First-principles data

1. orthorhombic Sm3ZnO (space group Cmcm, orthorhombic): r2SCAN bulk modulus 71 GPa